[ωB97M-V/SMD//B3LYP-D4] aqueous reaction in which the HO₂⁻ anion oxidizes the germanium–silicon bond of the SiGe model cluster Ge(OH)₃-SiH₃, microsolvated by 3 additional H2O, c(etchant) = 1 mol/L, oxidation in multiple steps (remark: this method missed its lab check; ωB97M-V's barriers for Ge and SiGe are far above those from measured etch rates): gas-phase electronic part of the Gibbs energy barrier at 25 °C = 114.7 kJ/mol, continuum solvation part of the Gibbs energy barrier at 25 °C = -28.4 kJ/mol, zero-point part of the Gibbs energy barrier at 25 °C = -6.5 kJ/mol, thermal enthalpy part of the Gibbs energy barrier at 25 °C = 1.4 kJ/mol, entropic (-TΔS) part of the Gibbs energy barrier at 25 °C = -2.0 kJ/mol
[r2SCAN on HSE06 geometries] w-AlN, Li-for-Al substitution, charge +1, spin 3/2, about C3v symmetry, nucleus: N with 3 Al at 1.89 to 1.92 Å and 1 Li at 2.09 Å, with the most spin, mean of 3 alike (remark: in a test radical the isotropic part was over 25% off the all-electron value): isotropic ¹⁴N hyperfine coupling a = 12.7 MHz, axial ¹⁴N hyperfine coupling b (A∥ = a + 2b) = 10.5 MHz
[r2SCAN+rVV10] substitutional C at an inner N site in a freestanding MoSi₂N₄ monolayer (remark: depends on the cell's size; not checked against measurements): formation energy when neutral (from graphite and N2 gas) = 3.18 eV
[harmonic transition-state theory on rev-vdW-DF2] the reaction Ru(CH2CHCHCH2)(CO)3* → Ru(CH2CHCHCH2)(CO)2* + CO* on Ru(0001) precovered with 10.1 O per nm², 1.59 nm² cell (remark: this method missed its lab check on clean surfaces' barriers; the barrier may be too high, as the path starts above the reactants' lowest state; the saddle has no imaginary mode on a rigid slab; may be too fast, as any rise to the separated fragments isn't counted): log10 of the reaction probability per collision from the gas (300 °C, if the layer doesn't block it) = 0.0
[ωB97M-V//r2SCAN+rVV10] PH3 adsorbed on bare Ge(111), with adatoms and rest atoms (2×2), coverage 0.60 per nm², intact (remark: the same calculation in r2SCAN+rVV10 missed its lab check): adsorption energy (negative if bound) = -0.38 eV
[r²SCAN] interstitial Bi in amorphous Cu₅₀Ta₅₀, relaxed from the largest voids, site-averaged (remark: this method missed its lab check; a learned potential made the glass; other atoms move most in some hops; single hops understate the barrier to diffusion): barrier of the easiest single hop = 1.05 eV
[r2SCAN+rVV10] α-cristobalite SiO₂(101) at a hydroxyl coverage of 4.9 nm⁻² (one OH per silanol Si), reaction O-H* + Al(OiPr)3 → O-Al(OiPr)2* + iPrOH (first ligand exchange), lateral cell size 1.63 nm² (remark: charges from the smooth valence density): Bader charge of the reacting Al atom at the transition state = 2.48 e
[RPBE//r2SCAN+rVV10] bare Al(111) facet, reaction TiCl4 → TiCl3* + Cl* (dissociative adsorption), lateral cell area of 1.10 nm² (remark: not checked against measurements; a structure isn't fully relaxed): adsorption energy before reaction (negative if bound) = 0.09 eV
[r²SCAN] B at the fcc Cu Σ7(111) twist grain boundary, 1 solute atom per 1.16 nm² (remark: not checked against measurements): free-surface segregation energy from an interstitial site in bulk Cu (negative if bound) (solute left where the cleavage finds it) = 0.26 eV
[harmonic transition-state theory on rev-vdW-DF2] the reaction SiBr2CH3* → SiBrCH3* + Br* on Mo/Si-terminated tetragonal MoSi2(110) (remark: this method missed its lab check on barriers; no saddle, and the path may rise further): log10 of the forward rate constant in s⁻¹ (200 °C) = 11.4, log10 of the forward rate constant in s⁻¹ (300 °C) = 11.7, log10 of the forward rate constant in s⁻¹ (400 °C) = 11.9, log10 of the backward rate constant in s⁻¹ (300 °C, per site at unit coverages) = 12.3
[PBEsol on HSE06 geometries] wurtzite GaN [#186], Ta-for-Ga substitution, charge +1, spin 1/2, about Cs symmetry, nucleus: Ga with 4 N at 1.94 to 1.98 Å, 3.31 Å from the atom with the most spin: quadrupole coupling eQVzz/h of ⁶⁹Ga = 11.0 MHz, net spin on the atom (in its Voronoi cell) = 0.013 electrons
[ωB97M-V/SMD//B3LYP-D4] second TS in the aqueous Zr-O bond-breaking reaction between HF and the Zr(OH)₃-OZr(OH)₃ cluster model of ZrO₂, 1 further explicit water, etchant at 1 mol/L, a path on which the metal first binds the new group; at this point: H transfer: Zr-O Wiberg bond order (bond to the leaving group) = 0.76, intrinsic atomic orbital charge on the central Zr = 1.84 e, intrinsic atomic orbital charge on the leaving O = -0.85 e